Computed values

compound	symmetry	case	functional	remark	result
SrCuIn3	I4mm	Sr-site Ba, substitution level 1/5	HSE06	-	DOS near EF (about ±0.4 eV) 0.356 states/eV per atom
In4AlN5	I-4m2	-	LDA	doubtful: it includes the strain energy of another functional's geometry	formation energy -0.47 eV atom⁻¹